Computed values

According to r²SCAN, RuMnAs$_6$ (C2/m) has a net magnetization of 0.4 μ_B/atom.
According to r²SCAN+U, hexagonal yttrium orthoferrite (P6$_3$/mmc) has a net magnetization of 0.0 μ_B/atom.
According to r²SCAN+rVV10, C$_{12}$H$_{19}$CuN$_5$O$_2$S (P$\bar{1}$) has a net magnetization of 0.0 μ_B/atom.
At the r²SCAN level, AgNi$_4$La (P$\bar{6}$m2) shows a net magnetization of 0.2 μ_B/atom.